Compound  Space group  Case  Method  Remark  Result
SnSiGe$_{2}$  #115  neutral v$_{\mathrm{Sn}}$, relative to the pure elements, supercell of 32 atoms  DFT-HSE06  doubtful: it includes the strain energy of another functional's geometry  defect formation enthalpy ΔH$_{f}$ 2.8 eV
In3Ga3N4As2  P3m1  neutral In vacancy (site 2 of 3), 36-atom cell, from the pure elements  SevenNet-0 (machine-learned potential)  -  defect formation enthalpy ΔH$_{f}$ -0.1 eV
Sr$_{2}$Rh$_{4}$NiSb$_{3}$  #21  Ag$_{\mathrm{Rh}}$ (site 2 of 3), sublattice concentration 1/12  DFT-PBEsol  -  density of states within about 0.4 eV of the Fermi energy 0.806 states/eV per atom; spin polarization P close to the Fermi level -8.49 %; net μ$_{spin}$ per cell 2.292 μB; largest single-site spin moment (m$_{max}$) 0.516 μB
Sn$_{2}$Si$_{4}$GeC  #6  -  DFT-HSE06  -  density of states within about 0.4 eV of the Fermi energy 0.057 states/eV per atom
Mg$_{3}$Ga$_{2}$O$_{6}$  #160  neutral v$_{\mathrm{Ga}}$ (5-fold site), 33-site supercell  DFT-HSE06  -  calculated largest energy gap near the Fermi level 2.275 eV; calculated electronic gap between occupied and empty levels 0.000 eV; net μ$_{spin}$ per cell 3 μB; largest single-site spin moment (m$_{max}$) 0.738 μB
TiNb$_{2}$Mo$_{6}$  #162  -  DFT-r2SCAN  -  density of states within about 0.4 eV of the Fermi energy 0.683 states/eV per atom
Ta$_{2}$VO$_{6}$  #162  neutral Va$_{\mathrm{O}}$, relative to the pure elements, supercell of 27 atoms  TM  doubtful: the cell isn't fully relaxed  defect formation enthalpy ΔH$_{f}$ 6.2 eV
TiMo  Pmmn  (100) surface, 8.9 Å film  HISS  -  density of states within about 0.2 eV of the Fermi energy 0.784 states/eV per atom
La$_{2}$Au$_{3}$ZnGa$_{4}$  #115  neutral v$_{\mathrm{Au}}$ (4-fold site), 30-site supercell  DFT-r2SCAN  -  density of states within about 0.4 eV of the Fermi energy 0.460 states/eV per atom
WMo$_{2}$Ru$_{5}$  #42  neutral Ru$_{\mathrm{Mo}}$, 32-site supercell  DFT-PBEsol  -  density of states within about 0.4 eV of the Fermi energy 0.840 states/eV per atom
Mg4La3  I4/mmm  neutral La interstitial, 35-atom cell, La-rich  DFT-HSE06  doubtful: it includes the strain energy of another functional's geometry  defect formation enthalpy ΔH$_{f}$ 1.5 eV
SnGe$_{5}$  #115  -  r2SCAN+rVV10  -  density of states within about 0.4 eV of the Fermi energy 0.049 states/eV per atom